Computed values

Within HSE06, CsAuSe2 (space group P4/mbm) (1.5 GPa) is found to have a computed band gap of 1.74 eV.

Within PBEsol+DMFT, CsRuO3 (space group R-3m) (keeping the RbRuO3 lattice) is found to have a largest lasting moment of a d shell in the paramagnet of 0.253 μB, a largest instantaneous moment of a d shell of 1.611 μB and a mass enhancement of the quasiparticles of 1.250.

Within r2SCAN, Rh4Ni3 (space group Cm) (at 5 GPa) is found to have a net moment of 0.60 μB per atom.

Within OFR2, W5TaNi2 (space group P-4m2) is found to have a density of states within about 0.2 eV of the Fermi level of 1.177 states/eV per atom.